Simulation summary

## CaAl2Si2-type BaMg2As2 [P-3m1]
WC results
remark: doubtful: it includes the strain energy of another functional's geometry
energy per atom referenced to the I4/mmm structure: -33.35 meV per atom

## L12 TiAl3 [Pm-3m]
WC results
remark: doubtful: it includes the strain energy of another functional's geometry
energy per atom referenced to the I4/mmm structure: 26.76 meV per atom

## BaMg2Sb2 [C2/c]
revTPSS results
remark: doubtful: it includes the strain energy of another functional's geometry
energy per atom referenced to the I4/mmm structure: 60.44 meV per atom

## MoNi3 [P6_3/mmc]
EAM (force field) results
energy per atom referenced to the I4/mmm structure: 7.70 meV per atom

## Rh3Pt [Cmmm]
HISS results
remark: doubtful: it includes the strain energy of another functional's geometry
energy per atom referenced to the I4/mmm structure: 15.51 meV per atom

## Ni2CuIn [Fm-3m]
SevenNet-0 (machine-learned potential) results
energy per atom referenced to the I4/mmm structure: 8.71 meV per atom

## hcp indium, relaxed from Cmcm
PET-OMAD-S (machine-learned potential) results
remark: doubtful
energy per atom referenced to the I4/mmm structure: 10.58 meV per atom

## RbCuS [Cmcm]
LDA+U results
remark: doubtful: it includes the strain energy of another functional's geometry
energy per atom referenced to the I4/mmm structure: -18.10 meV per atom

## Pt2CuIn [Pmmm]
DFT-PBEsol results
energy per atom referenced to the I4/mmm structure: 44.00 meV per atom
polycrystalline Poisson's ratio ν (Hill average): 0.356
polycrystalline longitudinal sound velocity: 4.249 km/s
S-wave velocity of the polycrystalline material: 2.008 km/s
θ_D from the mean sound velocity: 271.7 K

## WNi3 [P6_3/mmc]
DFT (LDA) results
remark: doubtful: it includes the strain energy of another functional's geometry
energy per atom referenced to the I4/mmm structure: 47.09 meV per atom

## RuIr3 [Cmmm]
WC results
remark: doubtful: it includes the strain energy of another functional's geometry
energy per atom referenced to the I4/mmm structure: 7.33 meV per atom

## RhPtAl2 [Pmmm]
DFT-HSE06 results
remark: doubtful: it includes the strain energy of another functional's geometry
energy per atom referenced to the I4/mmm structure: 11.32 meV per atom

## Pd2Au [C2/c]
DFT-HSE06 results
remark: doubtful: it includes the strain energy of another functional's geometry
energy per atom referenced to the I4/mmm structure: 27.04 meV per atom